First-principles data

With DFT-HSE06, we obtain for the (010) surface of CaInBr3 (Cmcm) (13.8 Å film) a theoretical energy gap of 3.75 eV. Calculations on the monoclinic intermetallic ScIrGa₂(001) surface (P2₁/m, no. 11) (4.8 Å film) with DFT-r2SCAN yield a theoretical energy gap of 0.00 eV. With DFT-PBEsol, we obtain for the tetragonal Cs₃Ag₂Cl₃Br₂(100) surface (I4/mmm, no. 139) (5.1 Å film) a theoretical energy gap of 2.79 eV. Calculations on orthorhombic copper titanium germanide (CuTiGe) (Pnma, no. 62) with DFT-HSE06 yield a theoretical energy gap of 0.00 eV. Calculations on the tetragonal ordered Ba₀.₅Ca₀.₅(001) surface (P4/nmm, no. 129) (9.0 Å film) with HISS yield a theoretical energy gap of 0.00 eV. Calculations on Ag3Sc2AlO6 (C2/m) with HISS yield a theoretical energy gap of 3.94 eV. Calculations on monoclinic Ba₃Cu₆Si₂Ge (C2/m, no. 12) with HISS yield a theoretical energy gap of 0.00 eV. Calculations on the (100) face of monoclinic lutetium bismuth oxide (LuBiO₄) (P2₁/c, no. 14) (7.6 Å film) with DFT-HSE06 yield a theoretical energy gap of 1.95 eV. With DFT-r2SCAN, we obtain for the (112̄0) face of rhombohedral magnesium cadmium mercury telluride (MgCdHg₂Te₄) (R3m, no. 160) (6.9 Å film) a theoretical energy gap of 1.54 eV. Calculations on Mo2As2P (Imm2) with DFT-HSE06 yield a theoretical energy gap of 0.00 eV. Calculations on the (010) face of monoclinic calcium tin selenide (CaSn₂Se₃) (C2/m, no. 12) (19.0 Å film) with DFT-HSE06 yield a theoretical energy gap of 0.75 eV. With TASK, we obtain for tetragonal barium scandium phosphide (BaScP) (P4/nmm, no. 129) a theoretical energy gap of 0.00 eV. With DFT-r2SCAN, we obtain for monoclinic intermetallic CaCuGa₂Sn (C2, no. 5) a theoretical energy gap of 0.00 eV. Calculations on the (001) face of tetragonal scandium titanium niobium germanide (Sc₂TiNbGe₂) (P4̄m2, no. 115) (22.0 Å film) with DFT-r2SCAN yield a theoretical energy gap of 0.00 eV. With HLE16, we obtain for Fe2Ge8As3P5 (P1) a theoretical energy gap of 0.49 eV. Calculations on the (110) face of tetragonal titanium tungsten chromium nitride (TiWCr₂N₂) (P4mm, no. 99) (6.2 Å film) with HSE12+SOC yield a theoretical energy gap of 0.00 eV.